{"compound": "Pt2CuHg2", "space_group": "Cmmm", "system": "(010) surface", "method": "RPBE", "remark": "relaxed again to a volume 13% larger than its try's", "adsorption energy of O by RPBE [eV]": 2.52, "adsorption energy of OOH by RPBE [eV]": 4.06, "adsorption energy of O less that of OOH by RPBE [eV]": -1.53}
{"compound": "Fe2Pd7(133) surface", "space_group": "Fmmm, #69", "method": "RPBE", "adsorption energy of O by RPBE [eV]": 0.39}
{"compound": "Mg5Rh2Pd", "space_group": "Immm", "system": "(001) surface", "method": "RPBE", "adsorption energy of O by RPBE [eV]": -0.61}
{"compound": "B12In2Ti7(0001) surface", "space_group": "P-6m2, #187", "method": "RPBE", "adsorption energy of O by RPBE [eV]": 0.80}
{"compound": "BPd4(101) surface", "space_group": "P4122, #91", "method": "RPBE", "adsorption energy of O by RPBE [eV]": 1.58, "adsorption energy of CO by RPBE [eV]": -1.29, "adsorption energy of O less that of CO by RPBE [eV]": 2.86}
{"compound": "Ga3In8MgN8Ni26Pd2(001) surface", "space_group": "Pm, #6", "method": "RPBE", "adsorption energy of O by RPBE [eV]": 0.92, "adsorption energy of CO by RPBE [eV]": -1.03, "adsorption energy of O less that of CO by RPBE [eV]": 1.95}
{"compound": "Au4Ta3W2(110) surface", "space_group": "I4/mmm, #139", "system": "slab: large", "method": "RPBE", "adsorption energy of O by RPBE [eV]": -2.11}
{"compound": "GaZrSe", "space_group": "P4/nmm", "system": "(001) surface, slab: large", "method": "RPBE", "adsorption energy of O by RPBE [eV]": 1.02}
{"compound": "Cu7MgV10(001) surface", "space_group": "C2/m, #12", "method": "RPBE", "adsorption energy of O by RPBE [eV]": 0.24, "adsorption energy of CO by RPBE [eV]": -0.79, "adsorption energy of O less that of CO by RPBE [eV]": 1.04}
{"compound": "Cd2Al2C", "space_group": "R-3m", "system": "(01-15) surface", "method": "RPBE", "adsorption energy of O by RPBE [eV]": -0.77}
{"compound": "La2NS(100) surface", "space_group": "Fd-3m, #227", "method": "RPBE", "adsorption energy of O by RPBE [eV]": -2.06}
{"compound": "BaPd3Y2(010) surface", "space_group": "Cmcm, #63", "method": "RPBE", "adsorption energy of O by RPBE [eV]": -0.79}